DFT results

Al(N(CH₃)₂)2F adsorbed on the aluminum-terminated (110) face of D0₂₃-type ZrAl₃ was studied in detailed balance with unit sticking on optB88-vdW//rev-vdW-DF2 (remark: the same calculation in rev-vdW-DF2 missed its lab check on binding energies), where its lg(k_des/s⁻¹) at T = 200 °C equals -12.5, its lg(k_des/s⁻¹) at T = 300 °C equals -6.9 and its lg(k_des/s⁻¹) at T = 400 °C equals -3.0.
MoOBr₄ adspecies on the Si termination of Mo₅Si₃(110) was studied in detailed balance with unit sticking on RPBE//rev-vdW-DF2 (remark: the same calculation in rev-vdW-DF2 missed its lab check on binding energies), where its lg(k_des/s⁻¹) at T = 200 °C equals -0.3, its lg(k_des/s⁻¹) at T = 300 °C equals 3.0 and its lg(k_des/s⁻¹) at T = 400 °C equals 5.2.
RuF₅(ads) on RuAl(110) with Al/Ru termination was studied in detailed balance with unit sticking on rev-vdW-DF2 (remark: this method missed its lab check on binding energies), where its lg(k_des/s⁻¹) at T = 200 °C equals -39.0, its lg(k_des/s⁻¹) at T = 300 °C equals -29.1 and its lg(k_des/s⁻¹) at T = 400 °C equals -22.2.
HCN on Ir(100) was studied in detailed balance with unit sticking on rev-vdW-DF2 (remark: this method missed its lab check on binding energies), where its lg(k_des/s⁻¹) at T = 200 °C equals -6.6, its lg(k_des/s⁻¹) at T = 300 °C equals -2.4 and its lg(k_des/s⁻¹) at T = 400 °C equals 0.5.
I atom adsorbed on the Al-terminated Ni₂Al₃(10-11) surface was studied in detailed balance with unit sticking on r²SCAN+rVV10//rev-vdW-DF2 (remark: the same calculation in rev-vdW-DF2 missed its lab check on binding energies), where its lg(k_des/s⁻¹) at T = 200 °C equals -22.5, its lg(k_des/s⁻¹) at T = 300 °C equals -16.1 and its lg(k_des/s⁻¹) at T = 400 °C equals -11.7.